Computed values

Q: What does PBE give for HfSiO4 [Ima2] (-0.5% uniaxial strain parallel to [100]) (remark: doubtful)?
A: The directionally averaged hole effective mass (harmonic mean) is 2.132 mₑ.

Q: What does r2SCAN give for YSc2N3 [C2/m]?
A: The directionally averaged hole effective mass (harmonic mean) is 0.361 mₑ.

Task: estimate the LAK result for ordered Hg0.2Zn0.8Te [I-4].
Answer: directionally averaged hole effective mass (harmonic mean) 0.210 mₑ

Task: estimate the GLLB-SC result for YScO3 [P6_3/mmc] (+1.6% uniaxial strain parallel to [1-100]) (remark: doubtful).
Answer: directionally averaged hole effective mass (harmonic mean) 1.748 mₑ